Computed values

[r2SCAN+rVV10] a-HfO2 with a surface OH coverage of 6.7 per nm², (cyclopentadienyl)tris(dimethylamido)zirconium adsorbed on a full inhibitor layer of (dimethylamino)trimethylsilane (bound by SiMe3(NMe2) + H* → SiC3H9* + C2H7N; 2.5 per nm²), less one molecule per cell,, 1.19 nm² cell (remark: not checked against measurements; one patch of a glass that a learned potential made): molecular E_ads, negative for exothermic adsorption = -1.14 eV
[transition-state theory on optB88-vdW//r2SCAN+rVV10] methylated amorphous SiO2 (a model of SiOCH), with 2.8 Si-CH3 and 1.4 OH per nm², carrying the product of O-H* + Ru(EtCp)(NC4H4) → O-Ru(EtCp)* + pyrrole, reaction Ru(EtCp)* + H2 → RuH* + EtCpH, 1.45 nm² cell, gas at 10 Pa (remark: not checked against measurements; from a constrained structure, not a true saddle; one patch of a glass that a learned potential made; the adsorbed and transition states count from slightly different forms of the surface; the reference surface relaxed to a lower form; the slab may have a lower form; with estimated vibrations): Arrhenius activation energy of the reaction from the adsorbed state at 250 °C = 1.09 eV, log10(k/s⁻¹) from the adsorbed state at 250 °C = 2.5
[transition-state theory on optB88-vdW//r2SCAN+rVV10] bare W(110), MoCl5 adsorbed on a full inhibitor layer of pinacolborane (bound by HBpin → BC6H12O2* + ½ H2; 2.7 per nm²), 1.48 nm² cell, gas at 10 Pa (remark: not checked against measurements; each molecule is taken to wait as the bound ion; it binds more strongly between the inhibitors; the adsorbed precursor is ionized, so this holds only at about one per cell; with estimated vibrations): log10 of the equilibrium fractional coverage of the molecular (non-dissociated) precursor state at 400 °C, ignoring its reactions = 0.0
[transition-state theory on HSE06-D3(BJ)//r2SCAN+rVV10] a-Ta2O5 with a surface OH coverage of 4.7 per nm², reaction [C4H9S]* + MoCl5 → Cl* + [C4H9S]MoCl4 at a full inhibitor layer of butanethiol (bound by BuSH + OH* → C4H9S* + H2O; 3.1 per nm²), less one molecule per cell,, 1.27 nm² cell, gas at 10 Pa (remark: not checked against measurements; one patch of a glass that a learned potential made; the slab has a lower form; with estimated vibrations): Arrhenius activation energy of the reaction from the adsorbed state at 400 °C = 0.06 eV, log10(k/s⁻¹) from the adsorbed state at 400 °C = 12.8, lg(k_rev/s⁻¹), T = 400 °C = 12.0, base-10 logarithm of the product desorption rate constant in s⁻¹ at 400 °C = 11.7
[optB88-vdW//r2SCAN+rVV10] amorphous Al2O3 with 7.2 OH per nm², carrying the product of Mo(MeCp)(CO)2(NO) → Mo(MeCp)(CO)(NO)* + CO, H2 adsorbed, 1.11 nm² cell (remark: not checked against measurements; one patch of a glass that a learned potential made; the slab has a lower form): molecular E_ads, negative for exothermic adsorption = -0.15 eV
[rev-vdW-DF2//r2SCAN+rVV10] clean TiN(100), reaction MoO2Cl2 → MoO2Cl* + Cl* at a full inhibitor layer of CF3C2H4SH (bound by CF3C2H4SH → C3H4SF3* + ½ H2; 5.6 per nm²), 1.78 nm² cell (remark: not checked against measurements; the top may be a constrained point on the way into the layer): ΔE‡ relative to the separated reactants = 3.61 eV, ETS(inhibited) − ETS(uninhibited), each at its best site = 6.86 eV
[optB88-vdW//r2SCAN+rVV10] clean Ru(0001), reaction C8H10N* + H2O → PhNMe2 + OH* at a full inhibitor layer of N,N-dimethylaniline (bound by PhNMe2 → C8H10N* + ½ H2; 1.9 per nm²), 1.57 nm² cell (remark: r2SCAN+rVV10 missed its lab check on layers' densities and losses; a higher saddle may lie on the way): activation barrier from the adsorbed state = 1.07 eV, ΔE‡ relative to the separated reactants = 0.65 eV
[rev-vdW-DF2//r2SCAN+rVV10] clean Mo(110), bis(cyclopentadienyl)dimethylhafnium adsorbed, 1.12 nm² cell (remark: this method missed its lab check on desorption; the adsorbed molecule has a nearly broken bond): molecular E_ads, negative for exothermic adsorption = -1.86 eV